Q: What does harmonic transition-state theory on RPBE//rev-vdW-DF2 give for the CH3C(C)C(C)CH2 + O → CH2C(C)C(C)CH2 + OH reaction with all species adsorbed on Ru(10-15)?
A: The log10 of the forward rate constant in s⁻¹ (200 °C, per site at unit coverages) is -5.2, the log10 of the forward rate constant in s⁻¹ (300 °C, per site at unit coverages) is -2.1, the log10 of the forward rate constant in s⁻¹ (400 °C, per site at unit coverages) is 0.1 and the log10 of the backward rate constant in s⁻¹ (300 °C, per site at unit coverages) is 1.4.

Q: What does harmonic transition-state theory on r2SCAN+rVV10//rev-vdW-DF2 give for the reaction H2* + O* → OH* + H* on Si-terminated tetragonal MoSi2(112) (remark: the same calculation in rev-vdW-DF2 missed its lab check on barriers; the surface itself rearranges)?
A: The log10 of the forward rate constant in s⁻¹ (200 °C, per site at unit coverages) is 2.7, the log10 of the forward rate constant in s⁻¹ (300 °C, per site at unit coverages) is 3.9, the log10 of the forward rate constant in s⁻¹ (400 °C, per site at unit coverages) is 4.7 and the log10 of the backward rate constant in s⁻¹ (300 °C, per site at unit coverages) is -2.7.

Q: What does harmonic transition-state theory on r2SCAN+rVV10//rev-vdW-DF2 give for the surface reaction H2O(ads) + O(ads) → 2 OH(ads) on Rh(111) (remark: the same calculation in rev-vdW-DF2 missed its lab check on barriers; a lower minimum lies just before the saddle; the slab's lower magnetic state isn't used)?
A: The log10 of the forward rate constant in s⁻¹ (200 °C, per site at unit coverages) is 8.7, the log10 of the forward rate constant in s⁻¹ (300 °C, per site at unit coverages) is 9.2 and the log10 of the forward rate constant in s⁻¹ (400 °C, per site at unit coverages) is 9.5.

Task: estimate the harmonic transition-state theory on rev-vdW-DF2 result for the reaction Ir(MeCp)(chd)* → Ir(cyclo[CH2CHCHCHCHCH])(MeCp)* + H* on Ir(211) (chd: 1,3-cyclohexadiene) (remark: this method missed its lab check on barriers; DFT didn't follow the whole path).
Answer: log10 of the forward rate constant in s⁻¹ (200 °C) 2.5, log10 of the forward rate constant in s⁻¹ (300 °C) 4.3, log10 of the forward rate constant in s⁻¹ (400 °C) 5.5 and log10 of the reaction probability per collision from the gas (300 °C) 0.0

Q: What does harmonic transition-state theory on optB88-vdW//rev-vdW-DF2 give for *WO(OH)Cl2 → *WOCl2 + *OH on the Si-terminated (112) facet of tetragonal-phase WSi2 (remark: the same calculation in rev-vdW-DF2 missed its lab check on barriers; the surface itself rearranges)?
A: The log10 of the forward rate constant in s⁻¹ (200 °C) is 11.9, the log10 of the forward rate constant in s⁻¹ (300 °C) is 12.1, the log10 of the forward rate constant in s⁻¹ (400 °C) is 12.3 and the log10 of the backward rate constant in s⁻¹ (300 °C, per site at unit coverages) is 6.2.

Task: estimate the harmonic transition-state theory on r2SCAN+rVV10//rev-vdW-DF2 result for surface decomposition of CH3N(CH2)CHCH(CH3)O* to CH3CH(O)CHN(CH2)CH2* + H* on the Si termination of NiSi2(111) (remark: the same calculation in rev-vdW-DF2 missed its lab check on barriers; the barrier may be too low, as DFT didn't follow the whole path).
Answer: log10 of the forward rate constant in s⁻¹ (200 °C) 4.6, log10 of the forward rate constant in s⁻¹ (300 °C) 5.9, log10 of the forward rate constant in s⁻¹ (400 °C) 6.9 and log10 of the backward rate constant in s⁻¹ (300 °C, per site at unit coverages) 5.6

Task: estimate the harmonic transition-state theory on rev-vdW-DF2 result for the reaction H2O* + O* → 2 OH* on Al/Ir-terminated IrAl(110) (remark: this method missed its lab check on barriers).
Answer: log10 of the forward rate constant in s⁻¹ (200 °C, per site at unit coverages) 8.7, log10 of the forward rate constant in s⁻¹ (300 °C, per site at unit coverages) 9.2, log10 of the forward rate constant in s⁻¹ (400 °C, per site at unit coverages) 9.6 and log10 of the backward rate constant in s⁻¹ (300 °C, per site at unit coverages) 8.0

Q: What does harmonic transition-state theory on RPBE//rev-vdW-DF2 give for surface decomposition of SiCl2I2* to SiCl2I* + I* on the Si termination of Mo3Si(110) (remark: the barrier may be too low, as DFT didn't follow the whole path; the saddle is mainly another motion than the bond's breaking)?
A: The log10 of the forward rate constant in s⁻¹ (200 °C) is 10.7, the log10 of the forward rate constant in s⁻¹ (300 °C) is 11.1, the log10 of the forward rate constant in s⁻¹ (400 °C) is 11.3, the log10 of the backward rate constant in s⁻¹ (300 °C, per site at unit coverages) is 5.7 and the log10 of the reaction probability per collision from the gas (300 °C) is -1.6.